Simulation summary

HSE06 on r2SCAN geometries run on amorphous oxide of Ga and Zn in the atomic ratio 5:1, Ga atom (bonded to 5 O; 3.47 Å from the defect) at an O vacancy holding two H (charge +2; as one H on metal and a hydroxyl; the missing O was bonded to 3 Ga; nearest metals Ga at 1.8 Å, Ga at 2.0 Å, Ga at 2.2 Å, Ga at 3.1 Å and Zn at 3.6 Å) (remark: such values missed their lab check; a learned potential made the glass; the sign means little, as η is near 1) finished: quadrupole interaction constant C_Q of the ⁷¹Ga nucleus = -9.6 MHz
LAK on r2SCAN geometries run on amorphous Ga-Zn oxide (Ga:Zn = 2:1), Ga atom (bonded to 4 O; 3.96 Å from the defect) at an O vacancy (charge +2; the missing O was bonded to 2 Ga and 1 Zn; nearest metals Ga at 2.3 Å, Zn at 2.3 Å, Ga at 2.4 Å, Ga at 3.1 Å and Ga at 3.4 Å) (remark: such values missed their lab check; a learned potential made the glass) finished: quadrupole interaction constant C_Q of the ⁷¹Ga nucleus = -11.5 MHz
r2SCAN with semicore states run on amorphous oxide of In and Ga in the atomic ratio 1:2, Ga atom (bonded to 4 O at 1.83 to 1.92 Å), quenched structure 4, no defects (remark: such values missed their lab check; a learned potential made the glass) finished: quadrupole interaction constant C_Q of the ⁷¹Ga nucleus = -19.1 MHz
r2SCAN run on amorphous oxide of In and Ga in the atomic ratio 1:5, Ga atom (bonded to 4 O; 3.86 Å from the defect) at an O vacancy with one H 3.2 Å away (charge -1; as H on metal; the missing O was bonded to 3 Ga; the metals nearest to the vacant site are Ga at 1.6 Å, In at 1.8 Å, Ga at 2.1 Å, Ga at 3.1 Å and Ga at 3.4 Å) (remark: such values missed their lab check; a learned potential made the glass; metals trap two of the electrons, and in HSE06 such forms are almost never as stable as charge +1) finished: quadrupole interaction constant C_Q of the ⁷¹Ga nucleus = 6.9 MHz, η (EFG) = 0.44
r2SCAN with semicore states run on Ga2O3 (amorphous), Ga atom (bonded to 4 O at 1.84 to 1.93 Å), quenched structure 5, no defects (remark: such values missed their lab check; a learned potential made the glass) finished: quadrupole interaction constant C_Q of the ⁷¹Ga nucleus = -18.1 MHz